Calculated properties

Task: estimate the RPBE on rescaled r2SCAN geometries result for decohesion at a (111) layer of lithium atoms substituting for copper in Cu in Fm-3m (4.52 Li atoms/nm² (1 per 4 primitive surface cells), charge-neutral supercell, cleaved between atomic layers 2.06 Å apart) (remark: not checked against measurements).
Answer: change in the rigid work of separation per Li atom (from the pure crystal's) -0.11 eV, peak traction (in rigid separation, estimated at r2SCAN's peak opening) 16.1 GPa and relative change in the peak traction (from the pure crystal's, estimated at r2SCAN's peak opening) -6.9 %

Task: estimate the RPBE on rescaled PBEsol geometries result for cleavage through a sheet of Li on Co sites in the (0001) plane of Co in P63/mmc (4.78 Li per nm² or 1 per 4 primitive cells of the plane, neutral cell, cut between atomic planes 1.98 Å apart) (remark: not checked against measurements).
Answer: change in the rigid work of separation per Li atom (from the pure crystal's) -0.41 eV, peak traction (in rigid separation, estimated at PBEsol's peak opening) 26.0 GPa and relative change in the peak traction (from the pure crystal's, estimated at PBEsol's peak opening) -10.0 %